Calculated properties

When Ru2Pt (space group P-62m, #189) (with the lattice vectors of Ru2Ni) is calculated with LDA, the density of electronic states g(E) within roughly 0.2 eV on either side of the Fermi level is 0.989 states/eV per atom. We ran HSE06 on Fr2AsCl5 (space group I4mm, #107) and found that its computed Eg^dir is 4.361 eV. When Ta4NbW (space group C2/m, #12) is calculated with PET-OMAD-S (machine-learned potential), the volume is 17 Å³ per atom. We ran PBEsol+D3(BJ) on CaZn2GaAl (space group I-4m2, #119) and found that its volume is 18 Å³ per atom. When Sn6Si3Ge (space group R3m, #160) (under uniaxial strain of +0.5% in the [11-20] direction) is calculated with MACE-MPA-0 (machine-learned potential), the elastic strain energy is 0.108 meV per atom and the uniaxial stress (+ tensile, − compressive) is 0.239 GPa. We ran HSEsol on Ga5P2Sb3 (space group I-4m2) and found that its volume is 25 Å³ per atom. We ran rVV10 on MgWS4 (space group C2/c, #15) and found that its volume is 22 Å³ per atom. We ran HSE06 on Ag2HgGeSe3Te (space group Cm, #8) and found that its computed VBM–CBM gap is 0.4 eV. We ran r2SCAN on scheelite-type YAsO4 (space group I41/a) and found that its min. optical phonon freq. at Γ (imag. as negative) is 156.5 1/cm. We ran r2SCAN on V3P (space group Pm-3n) and found that its density of electronic states g(E) within roughly 0.2 eV on either side of the Fermi level is 0.605 states/eV per atom. When Cd4SnS3Se2 (space group Imm2, #44) (with the lattice vectors of Pb4SnS3Se2) is calculated with PET-OMAD-S (machine-learned potential) (remark: without LO-TO splitting), the highest optical phonon frequency at Γ is 241 1/cm. We ran TPSS on Ba2Zn3Ag (space group R-3m) (remark: doubtful: it includes the strain energy of another functional's geometry) and found that its E_form is -0.1 eV per atom.